DFT results

Compound; Symmetry; System; Theory; Remark; Result
KMg4Bi3; No. 123; V_Bi^{×} (4-fold site), supercell size: 32 atoms; DD-r²SCANH; -; "total spin moment per cell 1 μB; maximum site-projected spin moment 0.018 μB"
Ca2VMnO7; No. 8; Vac_O^{×} (site 5 of 5), supercell size: 33 atoms; DFT (PBEsol); -; "total spin moment per cell 8 μB; maximum site-projected spin moment 2.190 μB"
YGaAl2N4; No. 6; Zn_Ga, 1 out of 4; DFT (LDA); -; "total spin moment per cell 0.999 μB; maximum site-projected spin moment 0.233 μB"
wolframite indium orthotantalate; -; La_Ta, 1 out of 4; hybrid DFT (HSE06); -; total spin moment per cell 2 μB
H4CoO2Br2; No. 12; I_Br, 1 out of 6; DFT (r2SCAN); -; "total spin moment per cell 9 μB; maximum site-projected spin moment 2.569 μB"
ilmenite-type lithium metaniobate; No. 148; P_O, 1 out of 24; DFT (r2SCAN); -; "total spin moment per cell 1 μB; maximum site-projected spin moment 0.443 μB"
delafossite CuInO2; R-3m; Fe substituting for In, 1 in 7; DFT (PBEsol); -; "total spin moment per cell 5 μB; maximum site-projected spin moment 3.932 μB"
InAl5As6; C2; neutral As interstitial, 48-atom cell; TM; -; "total spin moment per cell 1 μB; maximum site-projected spin moment 0.157 μB"
AgHgSI; Pmma; Te substituting for I (6-fold site), 1 in 8; DFT (PBEsol); -; "total spin moment per cell 0.998 μB; maximum site-projected spin moment 0.218 μB"
M-gadolinium orthotantalate; -; F_O (4-fold site), 1 out of 16; DFT (PBEsol); -; "total spin moment per cell 27 μB; maximum site-projected spin moment 6.780 μB"
caesium manganese bromide; No. 194; V_Br^{×}, supercell size: 30 atoms; DFT (r2SCAN); not the ground state; "total spin moment per cell 29 μB; maximum site-projected spin moment 4.491 μB"
Ga2B3N5; Cm; neutral Ga vacancy (site 2 of 2), 30-atom cell; rMS-RPBEl; -; "total spin moment per cell 3 μB; maximum site-projected spin moment 0.491 μB"
Zn4SeTe3; No. 156; Zn_i^{×}, supercell size: 32 atoms; TASK; -; "total spin moment per cell 0.000 μB; maximum site-projected spin moment 0.000 μB"
In2AlPAs2; No. 156; Ge_As (site 3 of 4), 1 out of 16; DFT (r2SCAN); doubtful: the moment doesn't fit the electron count, so bands are partly filled on this k-mesh; "total spin moment per cell 0.556 μB; maximum site-projected spin moment 0.109 μB"
wurtzite beryllium monoxide; No. 186; Pt_Be, 1 out of 18; TPSS; -; "total spin moment per cell 2 μB; maximum site-projected spin moment 0.911 μB"
Li3AlGa2O6; C2/m; neutral Li vacancy (site 2 of 2), 36-atom cell; MS1; -; "total spin moment per cell 1 μB; maximum site-projected spin moment 0.163 μB"
r-boron nitride; -; Si_N, 1 out of 32; r²SCAN+rVV10; -; "total spin moment per cell 1 μB; maximum site-projected spin moment 0.191 μB"
NaH3N2C2O3; No. 11; As_O (site 1 of 3), 1 out of 12; TASK; -; "total spin moment per cell 1 μB; maximum site-projected spin moment 0.477 μB"
silver thioaluminate; No. 156; C_S (4-fold site), 1 out of 18; r²SCAN+D3(BJ)-ATM; -; "total spin moment per cell 2 μB; maximum site-projected spin moment 0.702 μB"
CaZnO2; No. 152; Ag_Zn, 1 out of 9; r²SCAN+D4; -; "total spin moment per cell 1 μB; maximum site-projected spin moment 0.276 μB"
In7GaP5As3; No. 156; V_P^{×} (site 3 of 5), supercell size: 48 atoms; HLE17; doubtful; total spin moment per cell 0.983 μB
H2MnOCl2; Pnma; P substituting for O, 25% P; DFT (PBEsol); doubtful: the moment doesn't fit the electron count, so bands are partly filled on this k-mesh; "total spin moment per cell 19.4 μB; maximum site-projected spin moment 4.239 μB"
ilmenite-type zinc metatitanate; -; vanadium incorporated on the Zn sublattice, doped with 25% vanadium; mBEEF; -; "total spin moment per cell 2.999 μB; maximum site-projected spin moment 2.502 μB"
MoO3-II; P21/m; Bi substituting for Mo, 12.5% Bi; DFT (LDA); -; total spin moment per cell 1 μB